DFT results

Compound  Space group  Method  Result
La2Ge3  No. 2  DFT-r2SCAN  states at the Fermi level 0.43 per eV per atom
InIr2Mg4Si  No. 187  DFT-r2SCAN  unscreened plasma energy of free electrons 4.86 eV; least unscreened plasma energy over polarisations 2.85 eV; lowest plasmon 14.49 eV; plasmonic quality −ε1/ε2 at 633 nm 0.15; sunlight absorbed by an opaque piece 46 %; daylight through a 10 nm film 37 %
Cu2RhTi  No. 139  DFT-r2SCAN  elastic constant (C11) 254 GPa; elastic constant (C12) 184 GPa; elastic constant (C13) 142 GPa; elastic constant (C33) 254 GPa; elastic constant (C44) 108 GPa; elastic constant (C66) 35.3 GPa
Ce2CaRb2S6  No. 12  r2SCAN+rVV10 shifted to the HSE06 gap  refractive index at long wavelengths 2.20; electronic permittivity 4.83; refractive index at 589 nm 2.40; birefringence at long wavelengths 0.216; birefringence at 589 nm 0.343; onset of direct absorption at 1 per μm 2.68 eV
IrSrO3  No. 15  DFT-r2SCAN  permittivity at 633 nm (ε1) 3.2; permittivity at 633 nm (ε2) 0.23
CdTi2  No. 139  DFT-r2SCAN  unscreened plasma energy of free electrons 3.28 eV; least unscreened plasma energy over polarisations 3.04 eV; lowest plasmon 12.38 eV; sunlight absorbed by an opaque piece 40 %; daylight through a 10 nm film 18 %; width of hyperbolic range 0.00 eV
Cu2Ba2O5  No. 33  DFT-r2SCAN  electron mass (along a) 2.9 m_e; electron mass (along b) 17 m_e; electron mass (along c) 38 m_e
WLiNaCl6  No. 163  r2SCAN+U  energy above hull 0.0 meV/atom; density 3.31 g/cm³
Sn2Ag3Ge3P6  No. 217  DFT-HSE06  calculated band gap 0.50 eV
Cu5PtPd2  No. 139  DFT-r2SCAN  formation energy -0.13 eV/atom
Al3Ga2Hf  No. 115  DFT-r2SCAN  formation energy -0.22 eV/atom
Zn6Cu3Pd  No. 11  DFT-r2SCAN  volume 13.1 Å³/atom
Ag2BaTe2  No. 62  r2SCAN+rVV10  density 6.81 g/cm³
NiP2Se6  No. 5  r2SCAN+rVV10  shear modulus 13.6 GPa; Young's modulus 34.8 GPa; Poisson ratio 0.27; density 4.68 g/cm³; hydrostatic bulk modulus 22.5 GPa; universal anisotropy index 5.3
BiMgCa2Sb  No. 36  r2SCAN shifted to the HSE06 gap+SOC  refractive index at 589 nm (along a) 4.19; refractive index at 589 nm (along b) 4.34; refractive index at 589 nm (along c) 4.01
NaPb2ICl4  C2/m  r2SCAN+rVV10 shifted to the HSE06 gap  refractive index at long wavelengths 2.20; electronic permittivity 4.85; refractive index at 589 nm 2.31; birefringence at long wavelengths 0.241; birefringence at 589 nm 0.305; Abbe number 14